First-principles data

PET-OMat-S (machine-learned potential) gives a neutral native tellurium interstitial (Te(i)) in trigonal La3Bi2Te [P-3m1, #164] (24-atom cell, chemical potentials of the pure elements) a formation energy of 1.6 eV. DFT (r2SCAN) gives neutral antisite zirconium on the indium sublattice (ZrIn) in tetragonal ScZr9In2 [P4/mmm, #123] (24-atom cell, chemical potentials of the pure elements) a formation energy of 1.8 eV. PET-OMat-S (machine-learned potential) predicts that a neutral Fe vacancy (next to 2 Fe, 6 Ga and 3 Mo) in MoFeGa [P-62m] (27-atom cell, from the pure elements) has a formation energy of 0.8 eV. DFT (LDA) predicts that the neutral oxygen interstitial (O(i)) in trigonal CsCaSbCl6 [P312, #149] (27-atom cell, chemical potentials of the pure elements) (remark: doubtful: it includes the strain energy of another functional's geometry) has a formation energy of 0.1 eV. OFR2 gives neutral antisite tantalum on the chromium sublattice (TaCr) in tetragonal Ta4MoCr [P4/mmm, #123] (24-atom cell, chemical potentials of the pure elements) (remark: doubtful: it includes the strain energy of another functional's geometry) a formation energy of 0.2 eV. r2SCAN+SOC gives neutral antisite tantalum on the aluminum sublattice (TaAl) (site 1 of 2) in tetragonal TaIr5Al4 [P4/mmm, #123] (40-atom cell, chemical potentials of the pure elements) (remark: doubtful: it includes the strain energy of another functional's geometry) a formation energy of 1.3 eV. r2SCAN+SOC gives a neutral native selenium interstitial (Se(i)) in hexagonal YTlSeTe [P-6m2, #187] (32-atom cell, chemical potentials of the pure elements) (remark: doubtful: it includes the strain energy of another functional's geometry) a formation energy of 0.3 eV. rVV10 gives the neutral selenium vacancy (VSe) (site 3 of 3) in hexagonal Ga4Se3S [P-6m2, #187] (48-atom cell, chemical potentials of the pure elements) a formation energy of 2.5 eV. vdW-DF-cx gives the neutral carbon vacancy (Vac(C)) (site 1 of 3) in monoclinic V6C5 [C2/m, #12] (C-rich environment, 33 atoms per supercell) (remark: doubtful: it includes the strain energy of another functional's geometry) a formation energy of 1.7 eV. PET-MAD-S 1.6 (machine-learned potential) predicts that a neutral Al-on-Rh antisite (site 1 of 2) in Ti6Rh7Al16 [Fm-3m] (29-atom cell, from the pure elements) has a formation energy of 2.9 eV. DFT (LDA) predicts that a neutral Hf-on-Zr antisite (site 2 of 2) in HfZr2TaSe8 [P2/m] (24-atom cell, from the pure elements) (remark: doubtful: it includes the strain energy of another functional's geometry) has a formation energy of 0.1 eV. DFT (r2SCAN) gives a neutral native oxygen interstitial (O(i)) in rhombohedral LiLa2FeO6 [R-3, #148] (40-atom cell, chemical potentials of the pure elements) (remark: not the ground state) a formation energy of 1.9 eV. PET-MAD-S 1.6 (machine-learned potential) predicts that the neutral silicon vacancy (VSi) (site 4 of 9) in trigonal SnSi3 [P3m1, #156] (Si-rich environment, 36 atoms per supercell) has a formation energy of 3.7 eV. WC predicts that the neutral hydrogen interstitial (H(i)) in willemite-II Si3N4 (N-rich environment, 28 atoms per supercell) (remark: doubtful: it includes the strain energy of another functional's geometry) has a formation energy of 3.0 eV. DFT (r2SCAN) predicts that the neutral nitrogen interstitial (N(i)) in B1 HfC (C-rich environment, 54 atoms per supercell) has a formation energy of 3.0 eV. DFT-PBEsol gives a neutral Zn-on-Mg antisite (site 3 of 3) in Mg5ZnO6 [P4/mmm] (48-atom cell, from the pure elements) a formation energy of 2.8 eV. PET-OMat-S (machine-learned potential) predicts that neutral antisite aluminum on the lanthanum sublattice (AlLa) in tetragonal LaY2AlC [P4/mmm, #123] (40-atom cell, chemical potentials of the pure elements) has a formation energy of 0.9 eV. DFT (r2SCAN) gives neutral antisite phosphorus on the antimony sublattice (PSb) in orthorhombic Ga3AlP3Sb [Pmm2, #25] (32-atom cell, chemical potentials of the pure elements) a formation energy of -0.8 eV. hybrid DFT (HSE06) predicts that the neutral nitrogen vacancy (VN) (next to 3 In and 3 Y) in trigonal YSc3In2N6 [P-3m1, #164] (36-atom cell, chemical potentials of the pure elements) (remark: doubtful: it includes the strain energy of another functional's geometry) has a formation energy of 3.0 eV. hybrid DFT (HSE06) predicts that the neutral gallium vacancy (VGa) (site 3 of 3) in rhombohedral In2Ga3P3As2 [R3m, #160] (40-atom cell, chemical potentials of the pure elements) (remark: doubtful: it includes the strain energy of another functional's geometry) has a formation energy of 5.1 eV. SevenNet-0 (machine-learned potential) gives the neutral hydrogen interstitial (H(i)) in tetragonal VMoPt14 [P4/mmm, #123] (32-atom cell, chemical potentials of the pure elements) a formation energy of 0.5 eV. PET-OMAD-S+D3(BJ) (machine-learned potential) predicts that the neutral vacancy (VI) (site 2 of 2) in orthorhombic I [Cmcm, #63] (32-atom cell, chemical potentials of the pure elements) (remark: doubtful: it relaxed to a cell whose proportions differ from the given one's by over 8%) has a formation energy of 0.9 eV. PET-OMAD-S (machine-learned potential) predicts that the neutral platinum vacancy (VPt) in tetragonal RhPt2 [I4/mmm, #139] (Pt-rich environment, 27 atoms per supercell) has a formation energy of 1.4 eV. HSE06+D3(BJ) predicts that a neutral Zr vacancy (site 2 of 2) in Hf3Zr2Se6Te4 [P3m1] (45-atom cell, from the pure elements) (remark: doubtful: it includes the strain energy of another functional's geometry) has a formation energy of 5.6 eV.